| compound | case | method | remark | lowest-lying phonon scattering resonance frequency, phase-shift derived, sharp or broad [THz] |
|---|---|---|---|---|
| 4H-SiC | substitutional aluminum impurity at the carbon site, 4H host, defect with net charge -1 on the hexagonal carbon lattice site | r2SCAN + T-matrix | not checked against measurements; the defect's scattering is probably a little low; a charged defect's resonance can depend on the cell's size | 6.0 |